DFT results

With PBE+D3, we obtain for a sheet of HgGeBrCl5 (remark: doubtful: it includes the strain energy of another functional's geometry) an enthalpy of mixing from the two-dimensional end members HgGeCl₆ and HgGeBr₆ of the same structure type of -2.327 meV atom⁻¹.